Crystal & Symmetry & Case & Functional & Remark & Isotropic hyperfine parameter a for ¹⁷O [MHz] & Anisotropic ¹⁷O hyperfine coupling constant b (A∥ = a + 2b) [MHz] \\
\hline
monoclinic HfO$_{2}$ & - & nearest-neighbor S$_{\mathrm{O}}$–V$_{\mathrm{Hf}}$ pair, charge -1, spin 1/2, on the O site with 3 Hf at a mean 2.08 Å, about C1 symmetry, nucleus: O with 2 Hf at 1.96 to 1.98 Å, 2.37 Å from the atom with the most spin & r2SCAN on HSE06 geometries & this charge is never the stable one; in a test radical the isotropic part was over 25% off the all-electron value & -84.1 & -30.8 \\
α-Al2O3 & R-3c & C on Al's site next to Y on Al's site, charge +2, spin 1/2, about C1 symmetry, nucleus: O with 2 Al at 1.76 to 1.81 Å and 1 Y at 2.02 Å, 2.39 Å from the atom with the most spin & r2SCAN on HSE06 geometries & in a test radical the isotropic part was over 25% off the all-electron value & -22.9 & -19.2 \\